DFT results

Pb3CdS2Se2 (space group R3m, #160); LDA; mean electron effective mass 0.14 m_e